Simulation summary

r²SCAN + T-matrix and Boltzmann transport predicts that Sn(P) in c-BP (-1 charge state, excluding phonon scattering by free carriers) (remark: this method missed its lab check on dopants that give free carriers) has a lattice thermal conductivity at 300 K (1e17 defects/cm³) of 466 W/(m K), a lattice thermal conductivity at 300 K (1e18 defects/cm³) of 425 W/(m K), a lattice thermal conductivity at 300 K (1e19 defects/cm³) of 311 W/(m K), a lattice thermal conductivity at 300 K (1e20 defects/cm³) of 148 W/(m K) and a lattice thermal conductivity at 300 K (1e21 defects/cm³) of 46.2 W/(m K).
PBEsol (partly with r²SCAN force constants) + T-matrix and Boltzmann transport gives Al(C) in 4H-SiC (4H phase, 1×10²⁰ defects/cm³ on C h sites, +1 charge state, spin moment 2 μ_B each, excluding scattering by free carriers, isotropic average) (remark: the same calculation in r2SCAN missed its lab check on dopants that give free carriers; the defect's scattering is probably a little low; leaves out scattering by the defect's spin or reorientation; from a small supercell, whose images affect the defect strongly; sensitive to a small gap between the defect's levels) a lattice thermal conductivity at 300 K (free paths limited by boundaries to 20 nm) of 21.3 W/(m K), a lattice thermal conductivity at 300 K (free paths limited by boundaries to 100 nm) of 40.2 W/(m K) and a lattice thermal conductivity at 300 K (free paths limited by boundaries to 1000 nm) of 65.3 W/(m K).
PBEsol (partly with r²SCAN force constants) + T-matrix and Boltzmann transport gives Y(Ga) in α-Ga2O3 (uncharged defects, mean over crystal directions) (remark: the same calculation in r2SCAN missed its lab check) a lattice thermal conductivity at 300 K (1e17 defects/cm³) of 15.2 W/(m K), a lattice thermal conductivity at 300 K (1e18 defects/cm³) of 15.2 W/(m K), a lattice thermal conductivity at 300 K (1e19 defects/cm³) of 15.0 W/(m K), a lattice thermal conductivity at 300 K (1e20 defects/cm³) of 13.4 W/(m K) and a lattice thermal conductivity at 300 K (1e21 defects/cm³) of 8.95 W/(m K).
r²SCAN + T-matrix and Boltzmann transport predicts that W on C's site in C in Fd-3m (charge +1, 1 unpaired electron, no free-carrier scattering, 1e20 defects/cm³) (remark: this method missed its lab check on dopants that give free carriers; leaves out scattering by the defect's spin or reorientation; rough, as its electronic state depends on the k-points; the force constants are rough) has a lattice thermal conductivity at 300 K (with only the defect's mass change) of 494 W/(m K) and a lattice thermal conductivity at 300 K (with only the defect's force-constant change) of 447 W/(m K).